DFT results

Ti2CrIr (space group Fm-3m) / GGA-PBEsol / average DOS within approximately ±0.4 eV of the Fermi level: 0.882 states/eV per atom / spin polarization P close to the Fermi level: -33.06 % / maximum site-projected spin moment: 0.743 μ_B / magneto-crystalline anisotropy energy per atom (positive values indicate an easy axis): 0.000 meV atom⁻¹ / uniaxial magnetocrystalline anisotropy constant Ku (positive for easy axis): 0.000 MJ/m³ / orbital magnetic moment of the most magnetic element: 0.039 μ_B
Sr3MgAg8 (space group Cm), neutral Sr interstitial, 36-atom cell / optB88-vdW (remark: doubtful: a label or description may not fit the structure that was computed) / average DOS within approximately ±0.4 eV of the Fermi level: 0.493 states/eV per atom
Sc2Ni4GaGe3 (space group P-4m2, no. 115) / rev-vdW-DF2 / average DOS within approximately ±0.4 eV of the Fermi level: 0.617 states/eV per atom
La6As2P3Se (space group P-1, no. 2) / r²SCAN+SOC / average DOS within approximately ±0.4 eV of the Fermi level: 0.223 states/eV per atom